Simulation summary

CH2C(CH)CCH adsorbate on Ru/Si-terminated RuSi(110) in the CsCl structure / r2SCAN+rVV10//rev-vdW-DF2 (remark: the same calculation in rev-vdW-DF2 missed its lab check) / formation energy relative to CH4(g) and H2(g): 7.10 eV
CHCHC adsorbed on Si-terminated ZrSi2(021) (axes c < a < b) / RPBE//rev-vdW-DF2 (remark: the same calculation in rev-vdW-DF2 missed its lab check) / formation energy relative to CH4(g) and H2(g): 3.90 eV
MoC (molybdenum monocarbide) (No. 187), neutral C vacancy, element-rich limits at μi = μi(pure element) or where a vacancy formation energy reaches zero, other compounds neglected / PBEsol on r2SCAN geometries (remark: not checked against measurements) / formation energy under Mo-rich conditions: 1.67 eV / formation energy under C-rich conditions: 2.12 eV
CCHCHCCCO_ads on molybdenum (111) / optB88-vdW//rev-vdW-DF2 (remark: the same calculation in rev-vdW-DF2 missed its lab check) / E_f [CH4(g)/H2O(g)/H2(g) reference]: 5.39 eV